Computed values

Task: estimate the r²SCAN+rVV10 result for TlIn$_3$Br$_8$ (#12).
Answer: electron effective mass perpendicular to the bc plane 0.70 m_e, electron effective mass along b 0.80 m_e and electron mass parallel to the c-axis 2.3 m_e

Q: What does r2SCAN give for TaCrGe (P-62m)?
A: The total magnetic moment per atom is 0.77 μB/atom.

Task: estimate the r2SCAN result for Zr$_3$Co$_8$Pt (#160).
Answer: relative change in magnetic moment per unit volumetric strain, (dM/M)/(dV/V) 1.05 and hydrostatic bulk modulus 175 GPa

Q: What does r2SCAN give for D1a WNi$_4$?
A: The principal component of the electric field gradient at the tungsten site is -2.02 ×10²¹ V/m², the asymmetry parameter of the electric field gradient at W is 0.00, the principal component of the electric field gradient at the nickel site is -1.65 ×10²¹ V/m², the asymmetry parameter of the electric field gradient at Ni is 0.65, the Ni NQCC (absolute value) is 6.46 MHz and the highest nuclear quadrupole resonance frequency of nickel is 3.45 MHz.